Simulation summary

Ga4ScAlAs6 (Cm), neutral As vacancy (site 4 of 6), 36-atom cell, from the pure elements | PBEsol (remark: doubtful: it includes the strain energy of another functional's geometry) | ΔE_f 2.69 eV